compound, symmetry, system, method, remark, surface energy [J/m²]
orthorhombic Sr3Ga4 (010), "Immm, #71", 7.1 Å thick, DFT (PBEsol), -, 0.81
monoclinic Mn2Ag2AlS6 (110), "C2/m, #12", 9.7 Å thick, hybrid DFT (HSE06), doubtful: it includes the strain energy of another functional's geometry, 0.40
ZrTa5Nb4, P4/mmm, "(101) surface, 9.7 Å film", DFT (PBEsol), -, 2.51
SrMgZn, P4/nmm, "(101) surface, 7.9 Å film", N12, doubtful: it includes the strain energy of another functional's geometry, 0.75
Y2C electride, R-3m, "(11-20) surface, 10.7 Å film", DFT (LDA), -, 1.44
MgHgTe2, P3m1, "(11-20) surface, 9.2 Å film", DFT (PBEsol), -, 0.24
FePtCu, Imm2, "(010) surface, 9.1 Å film", EAM (force field), -, 2.32
orthorhombic RuB (010), "Immm, #71", 9.8 Å thick, vdW-DF3-opt2, doubtful: it includes the strain energy of another functional's geometry, 3.40